{"formula": "interstitial O near the interface of amorphous HfO2 on amorphous In2O3", "case": "1.7 Å into the amorphous HfO2 from interface 2, bonded to 2 In + 1 O at charge +2, bonded to 2 Hf + 1 In at charge -2", "xc": "TASK", "remark": "one site in one model; includes a wider rearrangement of the stack; the defect moves or rebonds away from this site; not converged with the cell's size; the same calculation in HSE06 missed its lab check", "(0/-2) charge transition level above the VBM of amorphous In2O3 [eV]": 1.05}